- Cs6SrBr8 [R-3, no. 148]: r2SCAN+rVV10 bulk modulus 15 GPa
- V2Pd3Pt4 [C2/m]: DFT (r2SCAN) bulk modulus 220 GPa
- M'-GdTaO4: DFT (r2SCAN) bulk modulus 159 GPa
- SrMgPt2Zn2 [P-3m1, no. 164]: DFT (r2SCAN) bulk modulus 79 GPa
- Ta3ZnN [Cmcm, no. 63]: DFT (r2SCAN) bulk modulus 244 GPa
- CaMg8Ga4 [I4/mmm, no. 139]: DFT (r2SCAN) bulk modulus 47 GPa
- CrB-type SrGe: DFT (r2SCAN) bulk modulus 42 GPa
- ZrTi5C3 [C2/m, no. 12]: DFT (r2SCAN) bulk modulus 185 GPa
- AgAu2Zn [P4/mmm, no. 123]: DFT (r2SCAN) bulk modulus 130 GPa
- Mn2Rh2O7 [Fd-3m, no. 227]: r2SCAN+U bulk modulus 167 GPa
- LaYSb2 [R-3m, no. 166]: r2SCAN+rVV10 bulk modulus 61 GPa
- Sr3Al4Si2 [C2/m, no. 12]: DFT (r2SCAN) bulk modulus 51 GPa
- Cu5Zn2Al2 [C2/m, no. 12]: DFT (r2SCAN) bulk modulus 138 GPa
- HfZrMoPt [P4mm]: DFT (r2SCAN) bulk modulus 176 GPa
- YRhC2 [Amm2, no. 38]: DFT (r2SCAN) bulk modulus 162 GPa
- Na3BeAlSi2O8 [P2_12_12, no. 18]: DFT (r2SCAN) bulk modulus 80 GPa
- Ta6Ru5Rh [C2/m]: DFT (r2SCAN) bulk modulus 266 GPa
- RaHfS3 [Pm-3m]: r2SCAN+rVV10 bulk modulus 84 GPa
- ZrSi64 [P-43m, no. 215]: DFT (r2SCAN) bulk modulus 96 GPa
- SrPdAl [Pbcm, no. 57]: DFT (r2SCAN) bulk modulus 56 GPa
- Zr5Rh2In4 [Pbam, no. 55]: DFT (r2SCAN) bulk modulus 119 GPa
- Ba4GeBr3 [P2/c]: r2SCAN+rVV10 bulk modulus 26 GPa
- Rh7Zn5B3 [Pmma]: DFT (r2SCAN) bulk modulus 208 GPa
- ScNb2Mn9 [C2/m, no. 12]: DFT (r2SCAN) bulk modulus 80 GPa